First-principles data

GGA-PBEsol run on Nb1 W8 (#139), -3% equibiaxial strain in (001) finished: DOS within ~0.2 eV of E_F = 0.405 states/eV per atom, E(ε) − E(0) = 54.33 meV/atom, mean in-plane stress (negative in compression) = -18.52 GPa
MS-PBEl run on SrCa3Cu4 (P3m1) finished: DOS within ~0.2 eV of E_F = 0.539 states/eV per atom
LAK run on Al4 Ga1 Ir5 (#123), lattice fixed to that of Co5GaAl4 finished: DOS within ~0.2 eV of E_F = 0.160 states/eV per atom
SG4 run on Sc2Nb2Fe2SiGe3 (Cm), -1.5% biaxial strain in the (100) plane finished: DOS within ~0.2 eV of E_F = 0.699 states/eV per atom
r²SCAN run on Ba1 Ca3 Sr2 (#123), +2% equibiaxial strain in (100) finished: DOS within ~0.2 eV of E_F = 1.503 states/eV per atom, E(ε) − E(0) = 0.277 meV/atom, mean in-plane stress (negative in compression) = 0.043 GPa
GGA-PBEsol run on Ga4 S1 Se5 (#12), lattice fixed to that of In4SSe5 finished: DOS within ~0.2 eV of E_F = 0.138 states/eV per atom
r²SCAN run on La4ScSbSe2 (P2/m) finished: DOS within ~0.2 eV of E_F = 0.917 states/eV per atom, G_VRH = 20.35 GPa, Young's modulus (Voigt–Reuss–Hill average) = 53.84 GPa, Poisson's ratio (Hill) = 0.323, polycrystalline longitudinal elastic wave velocity v_l = 3.650 km s⁻¹, v_t (polycrystal) = 1.867 km s⁻¹
vdW-DF2 run on sudovikovite (platinum diselenide) finished: DOS within ~0.2 eV of E_F = 0.084 states/eV per atom
GGA-PBEsol run on K1 Pr1 S2 (#166), +1.6% equibiaxial strain in (0001) (remark: doubtful: the cells may be in different spin or electronic states, so their differences needn't come from the stated change) finished: DOS within ~0.2 eV of E_F = 2.134 states/eV per atom, average Fermi velocity = 0.406 10⁵ m/s, E(ε) − E(0) = 3.762 meV/atom, mean in-plane stress (negative in compression) = 1.369 GPa
HISS run on Au2NiSn (R3m), +3.6% shear strain between [1-100] and [0001] finished: DOS within ~0.2 eV of E_F = 0.335 states/eV per atom, average Fermi velocity = 9.560 10⁵ m/s, E(ε) − E(0) = 1.159 meV/atom, shear component of the stress tensor = 0.461 GPa
SG4 run on B1 Ga3 P2 Sb2 (#8), strained +1.5% in shear between [100] and [010] finished: DOS within ~0.2 eV of E_F = 0.068 states/eV per atom
GGA-PBEsol run on Ag3 Cu1 Se2 (#155), -1% equibiaxial strain in (11-20) finished: DOS within ~0.2 eV of E_F = 0.052 states/eV per atom, E(ε) − E(0) = 1.267 meV/atom, mean in-plane stress (negative in compression) = -0.985 GPa
r2SCAN+D3(BJ) run on Nb1 S4 Ta1 (#160) finished: DOS within ~0.2 eV of E_F = 0.610 states/eV per atom, G_VRH = 35.09 GPa, Young's modulus (Voigt–Reuss–Hill average) = 86.17 GPa, stiffness matrix element C11 = 195.4 GPa, stiffness matrix element C12 = 54.01 GPa, stiffness matrix element C13 = 9.09 GPa
r2SCAN+rVV10 run on α-tungsten monoboride (#141) finished: DOS within ~0.2 eV of E_F = 0.280 states/eV per atom
GGA-PBEsol run on UPtP2 (P4/nmm) finished: DOS within ~0.2 eV of E_F = 1.188 states/eV per atom, spin polarisation in the vicinity of the Fermi level = 52.44 %, G_VRH = 56.40 GPa, Young's modulus (Voigt–Reuss–Hill average) = 152.0 GPa, stiffness matrix element C11 = 237.6 GPa, stiffness matrix element C12 = 194.9 GPa
r²SCAN run on La2Ir3CuGa4 (P-4m2), -2% biaxial strain in the (110) plane finished: DOS within ~0.2 eV of E_F = 0.681 states/eV per atom, mean in-plane stress (negative in compression) = -0.514 GPa
GGA-PBEsol run on As4 Ga2 Mg1 Sr2 (#12), strained +3% in shear between [100] and [010] finished: DOS within ~0.2 eV of E_F = 0.193 states/eV per atom, E(ε) − E(0) = 1.809 meV/atom, shear component of the stress tensor = 0.826 GPa
GGA-PBEsol run on dinickel germanide (Ni2Ge) (#194), uniaxial strain ε = +1.6% along [11-20] finished: DOS within ~0.2 eV of E_F = 0.608 states/eV per atom, E(ε) − E(0) = 1.446 meV/atom, uniaxial stress (tension positive) = 2.578 GPa
LDA run on Al4 Hf2 Y1 (#139), -1.6% equibiaxial strain in (001) finished: DOS within ~0.2 eV of E_F = 0.809 states/eV per atom
HSE run on tetragonal SrCuO2, at 2 gigapascals finished: DOS within ~0.2 eV of E_F = 0.139 states/eV per atom
WC run on V3Ru2 (P4/mmm), -1% biaxial strain in the (110) plane finished: DOS within ~0.2 eV of E_F = 1.120 states/eV per atom
r²SCAN run on Co1 Ge1 Mn2 (#216) (remark: doubtful: the run may have ended in a false, metastable or unconverged electronic or spin state) finished: DOS within ~0.2 eV of E_F = 0.440 states/eV per atom, average Fermi velocity = 4.307 10⁵ m/s, spin polarisation in the vicinity of the Fermi level = -16.42 %, highest spin magnetic moment among all atomic sites = 3.853 μB
GGA-PBEsol run on C5 Hf1 Ti4 (#166), uniaxial strain ∥ [11-20]: +3%, transverse dimensions constant finished: DOS within ~0.2 eV of E_F = 0.158 states/eV per atom, E(ε) − E(0) = 13.91 meV/atom, uniaxial stress (tension positive) = 13.91 GPa
r²SCAN run on Al3 Co1 Ni2 Ru2 (#160), uniaxial strain ε = +1% along [1-100] finished: DOS within ~0.2 eV of E_F = 0.559 states/eV per atom, spin polarisation in the vicinity of the Fermi level = -54.81 %, highest spin magnetic moment among all atomic sites = 2.182 μB, E(ε) − E(0) = 0.958 meV/atom, uniaxial stress (tension positive) = 2.460 GPa